DFT results

PBEsol on r2SCAN+rVV10 geometries run on a free-standing (101) film of 8 cation layers cut from polar orthorhombic (Pca21) HfO2, polar axis c, with 1 × (NH2⁻ added on the positive face and H⁺ added on the negative face) per 36 Å² cell (remark: not checked against measurements) finished: surface energy σ (mean of both faces, relative to the crystal and free NH3 at 0 K) = 1.39 J m-2, formation energy relative to monoclinic P21/c bulk and gas-phase NH3 at 0 K = 453.8 meV per cation, bulk energy difference ΔE, parent phase minus monoclinic (P21/c) phase = 60.0 meV per cation, total-energy change per pair of compensating surface charges, relative to the bare film, with NH3 consumed (negative if favored) = -2.648 eV
harmonic transition-state theory on optB88-vdW//rev-vdW-DF2 run on the reaction Zn(C2H5)2F* + MoOF3* → MoO(C2H5)F3* + Zn(C2H5)F* on Mo(110) (remark: the same calculation in rev-vdW-DF2 missed its lab check on barriers; a bond is so stretched that an adsorbate may be little more than its pieces; the barrier may be far too high, as the path may not begin at the reactant's lowest pose; only an estimate, as no saddle converged) finished: log10(kf/s⁻¹) at 200 °C, per site at unit coverages = -1.2, log10(kf/s⁻¹) at 300 °C, per site at unit coverages = 1.2, log10(kf/s⁻¹) at 400 °C, per site at unit coverages = 2.9
HSE06 on r2SCAN geometries run on amorphous InGaZnO4, metal with a share of the trapped electrons at an O vacancy (charge 0) (remark: such values missed their lab check, which had only other elements; a learned potential made the glass; some sites may ionize in a larger cell; some sites include a lasting rearrangement of the glass) finished: mean magnitude of the ¹¹⁵In quadrupolar coupling constant C_Q over 50 sites where that atom is In = 264 MHz, magnitude of the ¹¹⁵In NQCC C_Q, lowest of 50 In-occupied sites = 78 MHz, ¹¹⁵In quadrupole coupling e²qQ/h (C_Q), largest magnitude among 50 sites occupied by In = 612 MHz, 1σ scatter of absolute ¹¹⁵In C_Q values over 50 sites occupied by In = 104 MHz, mean absolute nuclear quadrupole coupling constant C_Q of indium-115 across the 12 sites with 3 bonded oxygen neighbours = 308 MHz, mean absolute nuclear quadrupole coupling constant C_Q of indium-115 across the 29 sites with 4 bonded oxygen neighbours = 246 MHz
LAK on r2SCAN geometries run on amorphous Ga2O3, O atom (bonded to 3 Ga; 3.96 Å from the defect) at interstitial H (charge -1; as H on metal; nearest metals Ga at 1.6 Å, Ga at 2.1 Å, Ga at 2.8 Å, Ga at 2.8 Å and Ga at 3.5 Å) (remark: such values missed their lab check; a learned potential made the glass; usually not the lowest form at this charge) finished: ¹⁷O quadrupole coupling constant (C_Q) = 5.70 MHz
r²SCAN run on asymmetric tilt grain boundary in fcc Cu with tilt axis [110], θ = 90.0° and GB planes (-1 1 0)/(0 0 -1) finished: site-to-nucleus distance of the largest interstitial site = 2.08 Å
rev-vdW-DF2 run on Sb in place of one Pd atom 4.5 Å below the Pd(111) surface (remark: this method missed its lab check on pure metals) finished: substitution energy of Sb for Pd (Sb referenced to gas-phase SbH3 minus 3/2 H2, Pd to solid Pd) = -3.42 eV
CCSD(T) with measured sublimation enthalpies run on the reaction Ir(C2H4)2(acac)(g) + 35/4 O2(g) → Ir(s) + 7 CO2(g) + 2 CO(g) + 4 H2(g) + 7/2 H2O(g), acac: acetylacetonate finished: reaction enthalpy at 298 K = -37.28 eV
RPBE//r2SCAN+rVV10 run on W(110) (clean surface), reaction IiPr → C9H15N2* + H* (by C-H scission; IiPr = 1,3-diisopropylimidazol-2-ylidene), 1.13 nm² cell (remark: r2SCAN+rVV10 missed its lab check on barriers) finished: activation energy Ea referenced to the adsorbed state = 0.63 eV, ETS relative to the separated reactants = -0.56 eV